Formula; Space group; Method; Volume [Å³/atom]
NaAlSe2; No. 15; DFT-HSE06; 25.4
Zn3Cd2HgTe6; Cm; DFT-PBEsol; 31.0
RhPd5; No. 65; DFT-PBEsol; 14.4
SrYO; No. 12; r2SCAN+D3(BJ)-ATM; 32.6
FePdNi2Pt; No. 1; DFT-PBEsol; 12.5
Lu3ScNi2Ga2; No. 107; DFT-r2SCAN; 18.8
Ti12Al6C5N; No. 162; DFT-PBEsol; 13.5
Fe3Co2PtNi6; No. 6; DFT-PBEsol; 11.0